At the r²SCAN+rVV10 level, the etch step *In + *OH + HF(g) + H2O(g) → *In-F + H2O(g) + H2O(g) (HF turning OH into H2O, with H2O as the proton's relay) on hydroxylated bixbyite In2O3(111), with 3.4 bridging OH per nm² (1.78 nm² cell) shows a length of the new In-F bond in the product of 2.22 Å.
According to r²SCAN+rVV10, the etch step *InF2 + HF(g) → *InF2-F + H (on 1 As), where F is shared with Ga (HF splitting its H-F bond; once the site has reacted with 2 HF) on clean In0.5Ga0.5As(110) slab (1.46 nm² cell) (remark: the alloy is an ordered stand-in) has a length of the new In-F bond in the product of 2.35 Å.